cubic TaV$_{4}$W (F$\bar{4}$3m, cubic) by PBEsol+SOC => electron-phonon resistivity at 300 K 13.0 μΩ-cm
α-Ti (P63/mmc) by r2SCAN => electron-phonon resistivity at 300 K 47.0 μΩ-cm [experimental value: resistivity 43.1 μΩ cm (298 K)]
hexagonal Y$_{2}$RhSi$_{3}$ (P6$_{3}$/mmc, hexagonal) by r2SCAN => electron-phonon resistivity at 300 K 35.0 μΩ-cm
Sc2Rh5SiB2 (P4/mbm) by r2SCAN => electron-phonon resistivity at 300 K 27.0 μΩ-cm
monoclinic Pt$_{3}$Si by r2SCAN => electron-phonon resistivity at 300 K 28.0 μΩ-cm
rhombohedral Mn$_{3}$Co$_{3}$Si$_{2}$ (R3m, rhombohedral) by PBEsol => electron-phonon resistivity at 300 K 150.0 μΩ-cm
MoSi2-type Ti2Pd (I4/mmm) by r2SCAN => electron-phonon resistivity at 300 K 15.0 μΩ-cm
LaIn2Ge (P4mm) by r2SCAN => electron-phonon resistivity at 300 K 30.0 μΩ-cm